## amorphous In-Ga-Zn-O (In:Ga:Zn = 2:2:1), Zn atom (bonded to 4 O at 1.91 to 2.12 Å), defect-free, quenched sample 3
r2SCAN with semicore states results
remark: such values missed their lab check; a learned potential made the glass
zinc-67 quadrupolar coupling C_Q: 21.8 MHz

## indium zinc oxide (amorphous, 1 In per 3 Zn), Zn atom (bonded to 4 O; to 5 O without the defect; 3.30 Å from the defect) at interstitial H (charge -1; as a hydroxyl; nearest metals Zn at 2.4 Å, Zn at 2.5 Å, Zn at 2.6 Å, Zn at 2.6 Å and Zn at 2.7 Å)
r²SCAN results
remark: such values missed their lab check; a learned potential made the glass; it may ionize in a larger cell; metals trap two of the electrons, and in HSE06 such forms are almost never as stable as charge +1; the sign means little, as η is near 1
zinc-67 quadrupolar coupling C_Q: 10.7 MHz
EFG asymmetry parameter η: 0.98

## amorphous In-Ga-Zn oxide (In:Ga:Zn = 1:3:2), Zn atom (bonded to 4 O; 2.58 Å from the defect) at interstitial H (charge -1; as a hydroxyl; nearest metals Zn at 2.6 Å, In at 2.6 Å, In at 2.7 Å, Ga at 3.0 Å and Ga at 3.1 Å)
r²SCAN results
remark: such values missed their lab check; a learned potential made the glass; metals trap two of the electrons, and in HSE06 such forms are almost never as stable as charge +1
zinc-67 quadrupolar coupling C_Q: -27.2 MHz
EFG asymmetry parameter η: 0.79

## indium zinc oxide (amorphous, 2 In per 1 Zn), Zn atom (neighbours O at 1.94, 1.95 and 1.97 Å; H at 1.78 Å; nearest metal Zn at 2.97 Å; 1.78 Å from the defect) at an O vacancy holding two H (charge 0; as two H on metals; the missing O was bonded to 2 In and 2 Zn; nearest metals In at 2.1 Å, Zn at 2.2 Å, Zn at 2.3 Å, In at 2.3 Å and Zn at 3.3 Å)
HSE06 on r2SCAN geometries results
remark: such values missed their lab check; a learned potential made the glass
zinc-67 quadrupolar coupling C_Q: 29.5 MHz
EFG asymmetry parameter η: 0.61